Simulation summary

Task: estimate the MACE-MPA-0 (machine-learned potential) result for tetragonal Ba$_{10}$MgCd (I4/mmm).
Answer: B$_{0}$ 12 GPa

Task: estimate the PET-MAD-S 1.6 (machine-learned potential) result for In3GaN2As2 (P3m1).
Answer: B$_{0}$ 87 GPa

Task: estimate the PBEsol result for tetragonal GaP (P4$_{2}$/mnm).
Answer: B$_{0}$ 78 GPa
Experimentally, GaP (F-43m) has a bulk modulus of 88.3 GPa.

Q: What does PBEsol give for orthorhombic Al$_{5}$As$_{3}$Se$_{3}$ (Pmm2)?
A: The B$_{0}$ is 48 GPa.